r2SCAN shifted to the HSE06 gap+SOC run on Tl4TeBr2 in I-42d finished: ordinary refractive index at 589 nm = 3.93, refractive index n in the crystallographic c direction at λ = 589 nm = 3.63
r²SCAN run on ScCu9In2 in R-3m finished: absorption cross section per particle volume (C_abs/V) for a small sphere immersed in water, 400 to 700 nm = 17 μm²/μm³, absorption cross section per particle volume (C_abs/V) for a small sphere immersed in water, 700 to 1350 nm = 3.6 μm²/μm³
r2SCAN+rVV10 run on C₁₀H₆Cu₃N₁₆O₄ in P2₁/c, no. 14 finished: hole effective mass along a = 7.3 m_e
r2SCAN+U run on Ba2V3HP6O22 in P-1 finished: avg. Bader charge (Ba) = 1.71 e, avg. Bader charge (V) = 2.07 e, avg. Bader charge (H) = 0.66 e, avg. Bader charge (P) = 3.89 e, avg. Bader charge (O) = -1.53 e
r2SCAN+rVV10 run on HoInTe2 in R-3m finished: density of states at the Fermi level with spin-orbit coupling = 0.02 per eV per atom
r²SCAN run on AsCa₆NP₂ in P2₁/c, no. 14 finished: m* of holes at 8° from the normal to (001) = 1.8 m_e, hole effective mass at 8 degrees from the crystallographic a direction = 3.5 m_e, effective mass of holes in the b direction = 3.6 m_e
r2SCAN+U+rVV10 run on Co₅MgNiO₁₂ in P1, no. 1 finished: shear elastic modulus = 57.2 GPa, Young's modulus = 144 GPa, Poisson's coefficient ν = 0.26, volumetric mass density = 5.11 g/cm³, bulk modulus of elasticity = 73.0 GPa, universal anisotropy = 6.1
r²SCAN run on NiIrZnSn in F-43m finished: Ni 3d PDOS per atom integrated over occupied states = 9.0, occupied Ni 3d band center relative to the Fermi level = -1.88 eV, Ir 5d PDOS per atom integrated over occupied states = 8.4, occupied Ir 5d band center relative to the Fermi level = -3.11 eV, Zn 3d PDOS per atom integrated over occupied states = 10, occupied Zn 3d band center relative to the Fermi level = -7.76 eV
r²SCAN run on BaCr₁₀S₁₆ in P1̄, no. 2 finished: average QTAIM atomic volume of Ba = 28.6 Å3, average QTAIM atomic volume of Cr = 9.5 Å3, average QTAIM atomic volume of S = 23.8 Å3
r2SCAN+U run on Mg2FeV3O11 in P-1 finished: electron DOS mass m_de = 11 m_e, N_C (300 K) = 9.3e+20 cm^-3, energy difference from the first conduction band to the next with the same spin = 0.09 eV, m_h = 18 m_e, hole density-of-states effective mass = 9.3 m_e, effective density of states at the valence band edge at 300 K = 7.1e+20 cm^-3
HSE06 run on BiF₇Pb in P2₁, no. 4 finished: calculated energy gap = 3.19 eV
r²SCAN run on Co₂Ti₅ in C2/c, no. 15 finished: mean interband ε″ (800–2500 nm) = 44
r2SCAN+rVV10 run on Cs2NpO2Se2 in C2/m finished: nearest-neighbour bond length d(Np–O) = 1.80 Å, nearest-neighbour bond length d(Np–Se) = 2.84 Å, nearest-neighbour bond length d(Cs–O) = 3.05 Å
r²SCAN run on CeO₆Se₂ in P2₁/c, no. 14 finished: elastic stiffness constant C46 = 6.1 GPa
r2SCAN+rVV10 run on Hg3BeTe4 in I-42m finished: ΔH_f = -0.22 eV atom⁻¹
r2SCAN+rVV10 run on Na₂Rb₂STe in P4mm, no. 99 finished: m_h* (ab plane) = 1.0 m_e, c-axis hole effective mass = 28 m_e
r²SCAN run on Hf₄InZr in C2/m, no. 12 finished: ΔH_f = -0.07 eV atom⁻¹
r²SCAN run on Ti9C2O4 in P-3c1 finished: real permittivity ε′ at 633 nm = 1.1, imaginary dielectric function ε_2(633 nm) = 18
r²SCAN run on BiGa₂In₈ in C2/m, no. 12 finished: Ga 4p PDOS per atom integrated over occupied states = 1.9, occupied Ga 4p band center relative to the Fermi level = -3.66 eV, Bi 6s PDOS per atom integrated over occupied states = 1.8, occupied Bi 6s band center relative to the Fermi level = -10.64 eV, Bi 6p PDOS per atom integrated over occupied states = 2.9, occupied Bi 6p band center relative to the Fermi level = -2.56 eV
r2SCAN+U run on orthorhombic lanthanum orthoferrite in Pnma, no. 62 finished: main component V_zz of the EFG tensor at La = -11.1 ×10²¹ V/m², (V_xx − V_yy)/V_zz at the La site = 0.32, size of the La NMR quadrupolar coupling C_Q = 55.3 MHz, highest nuclear quadrupole resonance frequency of lanthanum = 11.7 MHz, main component V_zz of the EFG tensor at Fe = -0.52 ×10²¹ V/m², (V_xx − V_yy)/V_zz at the Fe site = 0.54
r2SCAN+rVV10 run on I₆PuSr in C2/c, no. 15 finished: ΔH_f = -1.40 eV atom⁻¹
r²SCAN run on GeLa₆Sn₂ in Amm2, no. 38 finished: La 5d PDOS per atom integrated over occupied states = 2.2, occupied La 5d band center relative to the Fermi level = -1.33 eV, La 4f PDOS per atom integrated over occupied states = 0.1, occupied La 4f band center relative to the Fermi level = -0.99 eV, Sn 5s PDOS per atom integrated over occupied states = 1.3, occupied Sn 5s band center relative to the Fermi level = -6.91 eV
r2SCAN+SOC run on 2H delafossite silver cobaltite finished: valence-band spin splitting = 0.00 meV, k-linear spin-splitting coefficient of the valence band = 0.00 eV Å, conduction-band spin splitting = 0.00 meV, conduction-band spin-splitting coefficient α = 0.00 eV Å
r2SCAN+rVV10 run on As₃La₆SeTe₂ in C2/m, no. 12 finished: electronic DOS at the Fermi energy = 0.42 per eV per atom